DFT results

| compound | symmetry | case | functional | remark | ΔE$_f$ [eV] |
|---|---|---|---|---|---|
| CaMn2NAs | Cmcm | neutral Ca vacancy, 30-atom cell, from the pure elements | HSE06 | doubtful: it includes the strain energy of another functional's geometry | 5.27 |